Calculated properties

crystal & case & theory & remark & result \\
\hline
bare Ru(0001) & (cyclopentadienyl)tris(dimethylamido)hafnium adsorbed, 1.01 nm² cell & r2SCAN+rVV10 & crowded by its periodic images & Δμz of the cell on adsorption, with z along the outward normal and positive meaning positive end outward 1.12 e Å; work function change ΔΦ on adsorption -2.06 eV; ZPVE contribution to the adsorption energy 0.01 eV; adsorption entropy from harmonic vibrational frequencies at 250 °C and 1 bar -306 J/(mol K) \\
O-bound tris(dimethylamido)molybdenum fragment from the reaction of Mo(NMe2)4 with surface O-H (byproduct HNMe2) on amorphous SiO₂ having 4.1 OH per nm² & H2 adsorbed, 1.45 nm² cell & r2SCAN+rVV10 & one patch of a glass that a learned potential made; the adsorbed molecule has a nearly broken bond; the slab has a lower form & Δμz of the cell on adsorption, with z along the outward normal and positive meaning positive end outward -0.01 e Å; ZPVE contribution to the adsorption energy 0.19 eV; adsorption entropy from harmonic vibrational frequencies at 250 °C and 1 bar -133 J/(mol K) \\
amorphous Al₂O₃ with 7.2 OH/nm² & H2 adsorbed on a full inhibitor layer of HCOOH (bound by HCOOH + OH* → CHO2* + H2O; 4.5 per nm²), 1.11 nm² cell & r2SCAN+rVV10 & one patch of a glass that a learned potential made; the slab has a lower form & Δμz of the cell on adsorption, with z along the outward normal and positive meaning positive end outward 0.01 e Å; ZPVE contribution to the adsorption energy 0.06 eV; adsorption entropy from harmonic vibrational frequencies at 250 °C and 1 bar -74 J/(mol K) \\
(2×1) oxygen-covered Mo(110) surface (½ ML in threefold sites) & Mo(CO)6 adsorbed, 1.12 nm² cell & r2SCAN+rVV10 & - & Δμz of the cell on adsorption, with z along the outward normal and positive meaning positive end outward -0.10 e Å; work function change ΔΦ on adsorption 0.16 eV; ZPVE contribution to the adsorption energy -0.01 eV; adsorption entropy from harmonic vibrational frequencies at 250 °C and 1 bar -205 J/(mol K) \\
amorphous WO3 with 4.1 OH per nm² (a model of tungsten's native oxide) & HfCl4 adsorbed, 1.46 nm² cell & r2SCAN+rVV10 & one patch of a glass that a learned potential made & Δμz of the cell on adsorption, with z along the outward normal and positive meaning positive end outward -0.94 e Å; ZPVE contribution to the adsorption energy 0.01 eV; adsorption entropy from harmonic vibrational frequencies at 250 °C and 1 bar -180 J/(mol K) \\
Si(110) at 1 ML H coverage (one H on every top-layer Si) & PH3 adsorbed, 1.25 nm² cell & r2SCAN+rVV10 & - & Δμz of the cell on adsorption, with z along the outward normal and positive meaning positive end outward 0.08 e Å; ZPVE contribution to the adsorption energy 0.02 eV; adsorption entropy from harmonic vibrational frequencies at 250 °C and 1 bar -96 J/(mol K) \\
TiN(111) with θ(O) = 1 at the next N sites and θ(H) = 1/3 on top of the O & tricarbonyl(1,3-cyclohexadiene)ruthenium adsorbed, 0.93 nm² cell & r2SCAN+rVV10 & - & Δμz of the cell on adsorption, with z along the outward normal and positive meaning positive end outward 0.00 e Å; work function change ΔΦ on adsorption 0.01 eV; ZPVE contribution to the adsorption energy 0.03 eV; adsorption entropy from harmonic vibrational frequencies at 250 °C and 1 bar -195 J/(mol K) \\
amorphous Ta2O5 with 4.7 OH per nm², carrying the product of O-H* + Ru(dmbd)(CO)3 → O-Ru(CO)3(dmbd·H)* & H2 adsorbed, 1.27 nm² cell & r2SCAN+rVV10 & one patch of a glass that a learned potential made; the precursor's own reaction is doubtful; the slab has a lower form & Δμz of the cell on adsorption, with z along the outward normal and positive meaning positive end outward -0.01 e Å; ZPVE contribution to the adsorption energy 0.05 eV; adsorption entropy from harmonic vibrational frequencies at 250 °C and 1 bar -70 J/(mol K) \\
hydroxylated monoclinic ZrO2(-111), with 4.5 bridging OH per nm², carrying the product of O-H* + Ru(EtCp)2 → O-Ru(EtCp)* + EtCpH & H2 adsorbed, 1.33 nm² cell & r2SCAN+rVV10 & the precursor's own reaction is doubtful & Δμz of the cell on adsorption, with z along the outward normal and positive meaning positive end outward 0.11 e Å; ZPVE contribution to the adsorption energy 0.16 eV; adsorption entropy from harmonic vibrational frequencies at 250 °C and 1 bar -122 J/(mol K) \\
amorphous Si₃N₄ with 4.3 NH₂ and 4.3 NH per 100 Å² of surface & butyltrihydroxysilane adsorbed, 1.16 nm² cell & r2SCAN+rVV10 & one patch of a glass that a learned potential made; the slab has a lower form & Δμz of the cell on adsorption, with z along the outward normal and positive meaning positive end outward -0.56 e Å; ZPVE contribution to the adsorption energy 0.10 eV; adsorption entropy from harmonic vibrational frequencies at 250 °C and 1 bar -232 J/(mol K) \\
W (110), bare & benzaldehyde adsorbed, 1.13 nm² cell & r2SCAN+rVV10 & - & Δμz of the cell on adsorption, with z along the outward normal and positive meaning positive end outward 0.47 e Å; work function change ΔΦ on adsorption -0.76 eV; ZPVE contribution to the adsorption energy -0.10 eV; adsorption entropy from harmonic vibrational frequencies at 250 °C and 1 bar -228 J/(mol K) \\
amorphous MoO₃ with 4.1 OH/nm² (model of the native oxide on Mo) & tricarbonyl(cycloheptatriene)molybdenum adsorbed, 1.46 nm² cell & r2SCAN+rVV10 & an electron probably moves on adsorption; one patch of a glass that a learned potential made & Δμz of the cell on adsorption, with z along the outward normal and positive meaning positive end outward 0.36 e Å; ZPVE contribution to the adsorption energy 0.03 eV; adsorption entropy from harmonic vibrational frequencies at 250 °C and 1 bar -197 J/(mol K) \\
NH₂/OH/NH-terminated amorphous Si₂N₂O (1.7, 3.4 and 3.4 groups/nm², respectively) & tricarbonyl(trimethylenemethane)ruthenium adsorbed, 1.18 nm² cell & r2SCAN+rVV10 & one patch of a glass that a learned potential made; the slab has a lower form & Δμz of the cell on adsorption, with z along the outward normal and positive meaning positive end outward -0.02 e Å; ZPVE contribution to the adsorption energy 0.02 eV; adsorption entropy from harmonic vibrational frequencies at 250 °C and 1 bar -177 J/(mol K) \\
Cu₂O(100) with bridging OH at an areal density of 5.6/nm², standing in for copper's native oxide & bis(2,4-dimethylpentadienyl)ruthenium adsorbed, 1.43 nm² cell & r2SCAN+rVV10 & - & Δμz of the cell on adsorption, with z along the outward normal and positive meaning positive end outward 0.65 e Å; ZPVE contribution to the adsorption energy 0.03 eV; adsorption entropy from harmonic vibrational frequencies at 250 °C and 1 bar -190 J/(mol K) \\
Rh (111), bare & HfCl4 adsorbed, 0.99 nm² cell & r2SCAN+rVV10 & r2SCAN+rVV10's magnetism here may be an artefact & Δμz of the cell on adsorption, with z along the outward normal and positive meaning positive end outward -0.17 e Å; work function change ΔΦ on adsorption 0.29 eV; ZPVE contribution to the adsorption energy 0.01 eV; adsorption entropy from harmonic vibrational frequencies at 250 °C and 1 bar -176 J/(mol K) \\
bare Cu(111) & H2O adsorbed on a full inhibitor layer of pivalic acid (bound by tBuCOOH → C5H9O2* + ½ H2; 3.4 per nm²), 1.48 nm² cell & r2SCAN+rVV10 & - & Δμz of the cell on adsorption, with z along the outward normal and positive meaning positive end outward 0.15 e Å; work function change ΔΦ on adsorption -0.18 eV; ZPVE contribution to the adsorption energy 0.12 eV; adsorption entropy from harmonic vibrational frequencies at 250 °C and 1 bar -157 J/(mol K) \\